DFT results

We ran SevenNet-0 (machine-learned potential) on MoV2 [P63/mmc] and found that its elastic stiffness c44 is 35.34 GPa, its Poisson's ratio (Hill) is 0.443, its isotropic aggregate V_P is 5.728 km s⁻¹, its polycrystalline transverse sound velocity is 1.831 km s⁻¹ and its Θ_D (elastic) is 256.3 K.
We ran PET-OMat-S (machine-learned potential) on Hf2Mg2Zr [I4/mmm] and found that its elastic stiffness c44 is 58.40 GPa, its Poisson's ratio (Hill) is 0.281, its isotropic aggregate V_P is 3.904 km s⁻¹, its polycrystalline transverse sound velocity is 2.154 km s⁻¹ and its Θ_D (elastic) is 253.1 K.